Calculated properties

[PBE] WN (space group P63/mmc), (10-10) surface, 4.9 Å film: work function = 4.81 eV [expt.: WN (phase not stated): work function = 5 eV (capacitor top electrode material)]
[PBEsol] RuNiAl2 (space group P4/mmm), (110) surface, 4.2 Å film: work function = 4.85 eV
[r²SCAN] TiZrSi4 (001) (space group C2/m, No. 12), thickness t = 14.4 Å: work function = 4.25 eV
[PBEsol] MoS2 (molybdenum disulfide), Sb_S defect in a sheet, with 7.14% antimony (remark: doubtful): work function = 5.42 eV
[rev-vdW-DF2] SnSiC2 (space group I-42d), (110) surface, 5.0 Å film: work function = 5.07 eV
[LDA] FeB (iron monoboride) (space group Pnma, No. 62), (001) surface, thickness t = 4.0 Å: work function = 4.94 eV [expt.: FeB (Pnma): work function = 3.6 eV]
[PBE] Bi2Tl (11-20) (space group P6/mmm, No. 191), thickness t = 8.6 Å: work function = 3.92 eV
[PBEsol] Co2Fe (11-20) (space group P-6m2, No. 187), thickness t = 7.3 Å: work function = 4.32 eV
[PBE+D3(BJ)] SrHg, (110) film, about 8 Å thick: work function = 2.80 eV
[PBE] Nb2GeS (010) (space group Imm2, No. 44), thickness t = 5.2 Å: work function = 4.20 eV
[r²SCAN] Mo2Co2Ni (space group I4/mmm), (110) surface, 7.4 Å film (remark: doubtful): work function = 4.27 eV
[revPBE] MnP-type palladium monogermanide (010), thickness t = 7.2 Å: work function = 4.19 eV